The (20-1) surface of Ca2CuF8 [C2/m] (ending in F over F and Ca, from the bulk band edges) was studied in DFT-r2SCAN (remark: The electron affinity lies outside the usual range, so it may be wrong), where its electron affinity (EA) equals 9.06 eV.

The (111) face of strontium orthoplumbate [Pbam, no. 55] (terminated by 2 O, with Sr beneath, from the bulk band edges) was studied in DFT-r2SCAN, where its electron affinity (EA) equals 2.97 eV.

The (211) face of LaCu7O12 [Im-3, no. 204] (O-terminated, with LaCu3 beneath, from the bulk band edges) was studied in DFT-r2SCAN, where its electron affinity (EA) equals 4.44 eV.

Within r²SCAN+rVV10, the (10-1) face of C3H4KN7O [P21, no. 4] (terminated by K (out of KH), with O, H (out of KH) and HN2 beneath, from the bulk band edges) is found to have an electron affinity (EA) of 1.03 eV.

Within DFT-r2SCAN, the (101) face of n = 2 Ruddlesden–Popper Sr3Ti2O7 (terminated by half a plane of O, with TiO, O and Sr beneath, from the bulk band edges) is found to have an electron affinity (EA) of 2.98 eV.

The (100) face of YAg3P2S8 [C2/c, no. 15] (S-terminated, with Ag, S and S beneath, from the bulk band edges) was studied in DFT-r2SCAN, where its electron affinity (EA) equals 3.76 eV.

The (101) face of MgCdSi2P4 [I-4, no. 82] (terminated by half a plane of P, with Cd beneath, from the bulk band edges) was studied in DFT-HSE06, where its electron affinity (EA) equals 3.40 eV.

The (111) surface of La3Si6N11 [P4bm] (ending in half a plane of N over La, from the bulk band edges) was studied in DFT-HSE06, where its electron affinity (EA) equals 1.82 eV.